Computed values

crystal & space group & system & theory & remark & E$_{form}$ [eV] \\
\hline
trigonal MgZn$_2$O$_3$ & P3m1, #156 & neutral Zn monovacancy (V$_{Zn}$) (site 2 of 4), 36-atom supercell, elemental reference states & PBEsol & - & 5.65 \\
zinc blende GaSb & - & neutral antisite Sb on the Ga sublattice (Sb$_{Ga}$), Sb-rich limit, 32-atom supercell & MACE-MPA-0 (machine-learned potential) & - & 0.70 \\
rhombohedral HfTaC$_2$ & R$\bar{3}$m, #166 & neutral antisite Ta on the Hf sublattice (Ta$_{Hf}$), 28-atom supercell, elemental reference states & MACE-MPA-0 (machine-learned potential) & - & 0.90 \\
orthorhombic GeSi$_3$O$_8$ & Cmmm, #65 & neutral antisite Ge on the Si sublattice (Ge$_{Si}$) (site 1 of 2), 24-atom supercell, elemental reference states & PBEsol & doubtful: it includes the strain energy of another functional's geometry & 3.48 \\
cinnabar-type HgO & - & neutral Hg monovacancy (V$_{Hg}$), O-rich limit, 24-atom supercell & MACE-MPA-0 (machine-learned potential) & doubtful: it includes the strain energy of another functional's geometry & 1.33 \\
cubic Ge$_3$N$_4$ & I$\bar{4}$3d, #220 & neutral interstitial Ge (Ge$_{i}$), Ge-rich limit, 28-atom supercell & rSCAN & doubtful: it includes the strain energy of another functional's geometry & 7.76 \\
cassiterite (SnO$_2$) & - & neutral O monovacancy (V$_{O}$), Sn-rich limit, 24-atom supercell & LDA & doubtful: it includes the strain energy of another functional's geometry & 1.56 \\
orthorhombic TaNbP$_2$ & Imm2, #44 & neutral antisite Nb on the Ta sublattice (Nb$_{Ta}$), -2% equibiaxial strain parallel to (001) ({001} of the underlying tetragonal lattice), 36-atom simulation cell, pure elements as reservoirs & PET-OMat-S+D3(BJ) (machine-learned potential) & - & -0.10 \\
cubic perovskite RbMgF$_3$ & Pm$\bar{3}$m, #221 & neutral Mg monovacancy (V$_{Mg}$), 40-atom supercell, elemental reference states & PBEsol & - & 12.61 \\
Al2PAs & Pmn21 & neutral As-on-P antisite, 32-atom cell, from the pure elements & r2SCAN & doubtful: it includes the strain energy of another functional's geometry & 0.25 \\
orthorhombic BaSrTi$_2$O$_6$ & Imm2, #44 & neutral O monovacancy (V$_{O}$) (site 2 of 3), 30-atom supercell, elemental reference states & PBE & - & 5.39 \\
tetragonal WMoCuAl$_5$ & P4/mmm, #123 & neutral Cu monovacancy (V$_{Cu}$), 32-atom supercell, elemental reference states & PET-OMAD-S (machine-learned potential) & - & 1.50 \\